Calculated properties

RPBE//r2SCAN+rVV10 gives the reaction toluidine → C7H8N* + H* (by C-H scission; toluidine = p-toluidine) on pristine W(110) (slab cell with a surface area of 1.13 nm²) (remark: not checked against measurements) a reaction energy (from the separated reactants to the adsorbed products) of -1.64 eV.
rev-vdW-DF2 gives the reaction CH3C(CH2)(O)C(CH)CH2* + O* → CH3C(CH)(O)C(CH)CH2* + OH* on Ru(10-11) (remark: not checked against measurements) a reaction energy (each species adsorbed separately) of 0.60 eV.
optB88-vdW//rev-vdW-DF2 predicts that SiH2Cl2_ads → SiHCl2_ads + H_ads on silicon-terminated Mo5Si3(110) (remark: not checked against measurements) has a reaction energy (each species adsorbed separately) of -0.81 eV.
RPBE//rev-vdW-DF2 predicts that AlHCl2(a) → AlCl2(a) + H(a) on IrAl(110)-Al/Ir (remark: this method puts whole depositions too far uphill; a bond is so stretched that an adsorbate may be little more than its pieces) has a reaction energy (each species adsorbed separately) of 0.02 eV.
r2SCAN+rVV10//rev-vdW-DF2 gives the elementary step CHCC(O)CHC* + * → CCHCO* + CHC* on Ir(211) (remark: not checked against measurements) a reaction energy (each species adsorbed separately) of -0.88 eV.
RPBE//rev-vdW-DF2 predicts that the reaction RhF6* + AlH2* → RhF5* + AlH2F* on Al/Rh-terminated RhAl(110) (remark: this method puts whole depositions too far uphill) has a reaction energy (each species adsorbed separately) of -4.48 eV.
rev-vdW-DF2//r2SCAN+rVV10 predicts that the etch step ClF3(g) → ClF (on 1 N) + 2 F (each on 1 Al) (ClF3 breaking its Cl-F bond) on AlN(10-10) (clean surface) (0.93 nm² slab model) (remark: not checked against measurements) has a reaction energy (from the separated reactants to the product) of -6.17 eV.
optB88-vdW//rev-vdW-DF2 predicts that the surface step Ru(CO)4(ads) → Ru(CO)3(ads) + CO(ads) on CsCl-structured RuSi(110) with mixed Ru/Si termination (remark: this method puts whole depositions too far uphill) has a reaction energy (each species adsorbed separately) of -0.38 eV.